Calculated properties

the Bethe-Salpeter equation (on r2SCAN's bands, from HSE06's gap) gives Ge3I4Br2 [Fdd2, No. 43] (gap: HSE06) a photon energy of the first bright exciton (counted from HSE06's gap) of 2.62 eV.
the Bethe-Salpeter equation (on r2SCAN's bands, from HSE06's gap) predicts that potassium thioantimonite (K3SbS3) [P2_13, No. 198] (gap: HSE06) has a photon energy of the first bright exciton (counted from HSE06's gap) of 2.56 eV.
the Bethe-Salpeter equation (on r2SCAN's bands, from HSE06's gap) predicts that KNa2BiO4 [P2/c, No. 13] (gap: HSE06) has a photon energy of the first bright exciton (counted from HSE06's gap) of 2.36 eV.
the Bethe-Salpeter equation (on r2SCAN's bands, from HSE06's gap) gives corundum-type gallium oxide (gap: HSE06) a photon energy of the first bright exciton (counted from HSE06's gap) of 4.63 eV.